formula, case, theory, lowest Ti–O(P) Wiberg bond order, maximal Wiberg bond index from Ti to a ligand phosphoryl O atom, Ti–Ow Wiberg bond index (min), largest Ti–water Wiberg bond order
[Ti(C2H6O7P2)(H2O)4]+ in aqueous media, "octahedral, doublet, ligand bound by 2 phosphoryl O, protonated at alcohol O and phosphoryl O ×2; ligand, in any protonation state: 1-hydroxyethane-1,1-diphosphonate", ωB97M-V/SMD//B3LYP-D4 with no outer waters, 0.46, 0.69, 0.33, 0.38